DFT results

pair of neutral Ne and K atoms in vacuum, lowest electronic state found, spin-unrestricted | scalar-relativistic r2SCAN | expectation value of S² (0.125 Å apart): 0.75 | expectation value of S² (0.15 Å apart): 0.75 | expectation value of S² (0.2 Å apart): 0.75 | expectation value of S² (0.25 Å apart): 0.75 | expectation value of S² (0.3 Å apart): 0.79 | expectation value of S² (0.35 Å apart): 0.80
clean Si(001)-(2×1) surface, band of the Si-H stretch of SiH bonded to three Si (one mode per cell) at the reacting site after the step SiH2Cl2(g) → SiHCl2* + H* (at the two atoms of one dimer (bare Si and bare Si)), 2.4 nm² cell | rev-vdW-DF2 (remark: not checked against measurements; the product may have lower forms) | infrared intensity (per cell, field normal to the surface): 9.1 km/mol
the reaction Si2H6* → 2 SiH3* on Rh(111) precovered with 4.0 Cl per nm², 1.01 nm² cell | rev-vdW-DF2 (remark: this method missed its lab check on clean surfaces' barriers; the path may rise further; any barrier to entering the layer is left out; only an estimate, as no saddle converged; further bonds break past the saddle) | energy of the transition state relative to the gas-phase reactant: -0.61 eV
Re (0001) surface, no adsorbates, etch step CCl4(g) → CCl3 (on 2 Re) + Cl (on 3 Re), where the CCl3 is held only through its Cl, with no bond from its C to the surface (CCl4 breaking its C-Cl bond), 1.05 nm² cell | rev-vdW-DF2//r2SCAN+rVV10 (remark: not checked against measurements) | adsorption energy before reaction (negative if bound): -1.26 eV
reaction C2* → 2 C* on Si-terminated TiSi(210) (axes b < c < a) | optB88-vdW//rev-vdW-DF2 (remark: not checked against measurements; the surface itself rearranges) | reaction energy (each species adsorbed separately): 0.70 eV
dissociation of adsorbed H$_{2}$ to 2 adsorbed H atoms on the Si termination of tetragonal WSi$_{2}$(112) | rev-vdW-DF2 | H-H distance in the transition state (breaking bond): 0.95 Å | magnitude of the transition state's imaginary frequency (rigid slab): 847 cm-1 | net Bader charge on the adsorbate in the transition state: -0.29 e | zero-point correction to the forward barrier: -0.01 eV
ZnO (space group P63mc) doped with 1.2×10²¹ cm⁻³ Ti (2.78% of the Zn sublattice), periodic array of neutral dopants, at the undoped r2SCAN lattice, no spin-orbit coupling | TASK on r2SCAN geometries (remark: the same calculation in HSE06 missed its lab check; dopant states pin the Fermi level, so the carrier count is an estimate) | rise of the absorption edge (undoped host with as many electrons in rigid bands): 1.679 eV | optical effective mass (undoped host with as many electrons in rigid bands): 0.520 m_e | unscreened plasma energy (undoped host with as many electrons in rigid bands): 2.29 eV
oxygen interstitial (O_i) in amorphous Ga-Zn oxide with Ga:Zn = 5:1, at a site where it rests at charge 0 as a peroxide ion, with O bonded to Ga at 1.87 Å, and O bonded to Ga at 1.87 Å, Ga at 2.11 Å | DFT-HSE06 (remark: a learned potential made the glass; not checked against measurements, and a related check on crystals missed; the RPA puts such levels lower in energy; one site in one model; includes a lasting rearrangement of the glass) | transition level below conduction band (0/-2): 1.90 eV
Bi adatom on free-standing N-doped monovacancy graphene, with the 3 atoms around the C vacancy replaced by N | rev-vdW-DF2 on r2SCAN+rVV10 geometries (remark: the same calculation in r2SCAN+rVV10 missed its lab check) | binding energy (at its deepest site, against the free atom, positive if bound): 2.22 eV | energy relative to the free atom (at the transition state for passing through): 3.19 eV | energy relative to an adatom on the pristine sheet (at its deepest site): -2.04 eV | energy relative to an adatom on the pristine sheet (at the transition state for passing through): 3.37 eV
H$_{2}$O* + Cl* → HCl* + OH* on Al-terminated Al$_{3}$Ti(110) | RPBE//rev-vdW-DF2 (remark: not checked against measurements) | reaction energy (each species adsorbed separately): 0.39 eV
(Ca, Hf)-codoped w-GaN with Ca on 4.17% and Hf on 4.17% of cation sites, stress-free, one quasi-random Ga44Ca2Hf2N48 cell, single domain | DFT-r2SCAN (remark: not checked against measurements) | piezoelectric constant e33: 0.93 C/m² | piezoelectric constant e31: -0.43 C/m² | piezoelectric constant e15: -0.28 C/m² | piezoelectric constant e31,f of a clamped film: -0.71 C/m²
amorphous Si$_{2}$N$_{2}$O substrate exposing 1.7 NH$_{2}$, 3.4 OH and 3.4 NH sites per square nanometer, reaction O-H* + SiMe3(NMe2) → O-SiMe3* + HNMe2 (SiMe3(NMe2) = (dimethylamino)trimethylsilane), 1.18 nm² cell, gas at 10 Pa | transition-state theory on r2SCAN+rVV10 (remark: this method missed its lab check on sticking probabilities; its edge-sharing tetrahedra may be unusually reactive; one patch of a glass that a learned potential made; the slab has a lower form) | Arrhenius activation energy of the reaction from the adsorbed state (250 °C): 0.56 eV | log10 of the prefactor of the reaction from the adsorbed state in s⁻¹ (250 °C): 11.4 | log10 of the rate constant of the reaction from the adsorbed state in s⁻¹ (250 °C): 6.0 | log10 of the reverse rate constant in s⁻¹ (250 °C): -0.1 | log10 of the reaction probability per collision (250 °C): -5.3
alpha-Ge, H interstitial defect (H$_{i}$), at the measured lattice, charge +1, D3d symmetry, local vibrational mode: the highest of 2, an asymmetric Ge-H-Ge stretch | DFT-HSE06 (remark: rough, as the stretch pulls hard on its neighbours) | harmonic wavenumber (64-site cell, one k-point): 1933 cm-1
0.25 ML O(hcp)/Ru(0001)-(2×2), I atom (bonded to Hf) of intact adsorbed HfI4, coverage 0.99 per nm² | r2SCAN+rVV10 (remark: partly dissociated, with a bond stretched by over 18%; a bond of the surface opens) | bond length I-Hf: 2.75 Å | height above the adsorbate-free surface's top heavy atom: 4.0 Å
product complex of the vapor-phase ligand redistribution InCl$_{3}$ + Si$_{2}$H$_{6}$ → InHCl$_{2}$ + SiH$_{3}$SiH$_{2}$Cl, singlet | r2SCAN-D4//ωB97X-D3(BJ) (remark: not checked against measurements) | enthalpy at 298 K relative to the separated reactants: -36.6 kJ/mol
H diffusion along the Σ9 (114)[1-10] symmetric tilt grain boundary in bcc Mo | DFT-PBEsol (remark: the same calculation in r2SCAN missed its lab check) | energy of the substitutional H above the most stable state of H there: 1.53 eV | energy of the interstitial H above the most stable state of H there: 0.00 eV
Pca2₁ Hf$_{0.5}$Zr$_{0.5}$O$_{2}$ with 6.25% Al on cation sites, compensated by vacancies on 1.56% of O sites, (001) film at -1% biaxial strain, one quasi-random Hf15Zr15Al2O63 cell, single domain, axis 1 the long one and 3 along the polarization as counted from fluorite | r2SCAN+rVV10 (remark: not checked against measurements) | elastic constant C11: 370 GPa | elastic constant C22: 403 GPa | elastic constant C33: 413 GPa | elastic constant C23: 142 GPa | elastic constant C13: 109 GPa | elastic constant C12: 158 GPa
transition state 1 in the aqueous-phase Si–O scission of the SiO$_{2}$ model cluster Si(OSiH$_{3}$)$_{3}$-OSiH$_{3}$ by HF, 3 further explicit waters, etchant at 1 mol/L, associative path; at this point: Si-F forms and H transfer | ωB97M-V/SMD//B3LYP-D4 | Si-O Wiberg bond order (bond to the leaving group): 0.62 | intrinsic atomic orbital charge on the central Si: 1.89 e | intrinsic atomic orbital charge on the leaving O: -1.02 e | Si-F Wiberg bond order (forming bond): 0.25
hydroxylated (001)-oriented monoclinic HfO$_{2}$ surface with 7.6 × 10¹⁴ bridging OH/cm², loss peak (mostly the bend of OH bonded to two Hf) in the infrared difference spectrum (after less before, reacting groups only, field normal to the surface, 20 cm-1 line width) of the step O-H* + SiMe3(NMe2) → O-SiMe3* + HNMe2, 1.1 nm² cell | r2SCAN+rVV10 (remark: not checked against measurements; the product may have lower forms) | infrared intensity lost (per cell, as that of one line of the same height): 1.4 km/mol
unsupported (001) nanosheet comprising 6 cationic layers of m-ZrO$_{2}$ (P21/c), with 1 × (O replaced by 2 Cl) on each face per 27 Å² cell | one-shot HSE06 on r2SCAN+rVV10 orbitals and geometries (remark: this method missed its lab check; the k-mesh can miss a band edge) | ionisation energy (from the bulk band edge, mean of both faces): 9.13 eV
the gas-phase dissociative electron attachment e⁻ + Te(NCO)2 → Te(NCO) + NCO⁻ | CCSD(T)//ωB97X-D3(BJ) (remark: not checked against measurements) | thermochemical threshold energy at 0 K: -1.05 eV
Pca2₁ HfO$_{2}$ with 6.25% Yb on cation sites, compensated by vacancies on 1.56% of O sites, stress-free, one quasi-random Hf30Yb2O63 cell, uniform polarization reversal with oxygen crossing the cation planes, through Pbcm | DFT (LDA) (remark: not checked against measurements) | switching barrier: 165.1 meV per formula unit | energy of the reversed state relative to the start, with the dopants left in place: 2.4 meV per formula unit | spontaneous polarization (half the charge switched along c): 66.9 μC/cm²
cleavage of the In–O bond by H$_{3}$PO$_{4}$ in water for the In(OH)$_{2}$(H$_{2}$O)-OIn(OH)$_{2}$(H$_{2}$O) cluster model of In$_{2}$O$_{3}$, 3 further explicit waters, etchant at 1 mol/L, a path on which the metal first binds the new group | ωB97M-V/C-PCM//B3LYP-D4 (remark: this method missed its lab check; the metal has fewer neighbors than in many solids, so may react far more easily than its film; the metal may hold too few waters; ωB97M-V's barriers on metals are below measured ones; forms with a further bridge, which can be much lower, were left out) | Gibbs energy barrier at 25 °C (largest rise from the reactants or any minimum reached first): 46.4 kJ/mol | log10 of the Eyring rate per bond in s⁻¹ (25 °C, 1 mol/L of etchant): 4.7
bare NiAl(110) surface, reacted WCl6 (split into Cl4W (on Al and Ni) and 2 × Cl (on Al and Ni)), coverage 1.08 per nm² | r2SCAN on r2SCAN+rVV10 geometries (remark: other products may be lower) | work function with the adsorbate: 4.75 eV
non-crystalline InGaZnO$_{4}$ formed by cooling at 270 kelvin per picosecond, O atom (bonded to 3 In and 1 Zn; 2.92 Å from the defect) at an O vacancy (charge 0; the missing O was bonded to 2 In and 2 Zn; nearest metals In at 1.4 Å, Zn at 2.0 Å, Zn at 2.0 Å, Zn at 3.3 Å and Ga at 3.3 Å) | DFT-r2SCAN (remark: such values missed their lab check; a learned potential made the glass; the structure isn't a minimum in HSE06; includes a lasting rearrangement of the glass) | quadrupole coupling C_Q of ¹⁷O: -2.69 MHz | field-gradient asymmetry η: 0.73
α-cristobalite SiO$_{2}$ (101) with silanol number α$_{OH}$ = 4.9 nm⁻² (single silanols), C atom (in C6H17N2OZr; bonded to 3 H and C; one of 2 alike) of the adsorbed product of the step O-Zr(NEtMe)3* + H2O → O-Zr(NEtMe)2(OH)* + HNEtMe (earlier: Zr(NEtMe)4 binds at O-H and loses NEtMe as HNEtMe), coverage 0.61 per nm² | r2SCAN on r2SCAN+rVV10 geometries (remark: the product may have lower forms) | Bader charge of C (ground state): 0.12 e | Bader charge of C (with the core hole, counting its charge): -1.08 e | adsorbate's gain of Bader electrons with the core hole (which overstates the charge transfer): 0.05 | range of the initial-state C 1s shifts over the like atoms (highest less lowest): 0.26 eV
dissociative (e,2e) ionization of gas-phase Co(CO)(NO)(N$_{2}$) to NO⁺ and neutral Co(CO)(N$_{2}$) | PBE0-D3(BJ)//ωB97X-D3(BJ) (remark: not checked against measurements; the double hybrid and the other functionals disagree) | thermochemical threshold energy at 0 K: 11.26 eV
In$_{2}$O$_{3}$ in the amorphous state, O atom (bonded to 4 In at 2.05 to 2.30 Å), defect-free, quenched sample 1 | DFT-r2SCAN (remark: such values missed their lab check; a learned potential made the glass) | quadrupole coupling C_Q of ¹⁷O: 2.20 MHz | field-gradient asymmetry η: 0.69
complex of one oxygen vacancy and 2 hydrogen atoms near the a-Al$_{2}$O$_{3}$/a-InGaZn$_{4}$O$_{7}$ interface, 0.2 Å into the amorphous InGaZn4O7 from interface 2 | DFT-HSE06 (remark: one site in one model) | net spin moment (charge state +2): 0.00 μB
Br loss from SbO$_{2}$Br⁺ to give SbO$_{2}$⁺ in the gas phase | ωB97M-V//ωB97X-D3(BJ) (remark: not checked against measurements; unsure, as CCSD(T) disagrees; a ground state's spin is unsure) | dissociation energy at 0 K: 1.23 eV
T-phase (P42/nmc) Hf$_{0.5}$Zr$_{0.5}$O$_{2}$ (110) film with 6 layers of metal ions and vacuum on both sides, indexed on a 3.6 × 3.6 × 5.2 Å cell, Hf and Zr in alternate planes, at +3% biaxial strain, bare, held to its symmetry | r2SCAN on r2SCAN+rVV10 geometries (remark: not checked against measurements) | energy of the equally strained crystal that it was cut from relative to the bulk monoclinic (P21/c) phase without strain: 171.9 meV per cation
7.4 HCl per nm² adsorbed on hydroxylated wurtzite ZnO(0001) with 5.6 bridging OH per nm², 1.08 nm² cell | rev-vdW-DF2//r2SCAN+rVV10 (remark: a rebuilt layer, which a real surface needn't reach; the polar slab has an unscreened field) | shift of the vacuum level from the unmodified surface (against the potential deep in the slab): 2.43 eV